First-principles data

Q: What does HSE06 on r2SCAN geometries give for a Zn atom (bonded to 4 O; 3.07 Å from the defect) at an O vacancy (charge 0; the missing O was bonded to 1 In, 1 Ga and 1 Zn; nearest metals In at 1.6 Å, Ga at 1.6 Å, Zn at 2.7 Å, Zn at 3.1 Å and Ga at 3.4 Å) in non-crystalline InGaZnO$_4$ (remark: such values missed their lab check; a learned potential made the glass)?
A: The ⁶⁷Zn quadrupole coupling constant (C_Q) is -26.8 MHz.